Formula; Case; Functional; Remark; Result
regular Si-Si bond with added H and F near the interface of SiO2 on Si0.75Ge0.25(001) strained to Si; 1.6 Å into the Si0.75Ge0.25 from interface 1; HISS; "one site in one model; one charge is only metastable; its depth differs with its charge; the same calculation in HSE06 missed its lab check"; transition level above valence band of Si0.75Ge0.25 (+1/0) -0.39 eV
interstitial H near the interface of pseudomorphic Si on Si0.75Ge0.25(001); 2.7 Å into the Si0.75Ge0.25 from interface 1, bonded to 2 Si at charge +1, bonded to 1 Si at charge -1; HISS; "one site in one model; the same calculation in HSE06 missed its lab check"; transition level above valence band of Si0.75Ge0.25 (+1/-1) 0.83 eV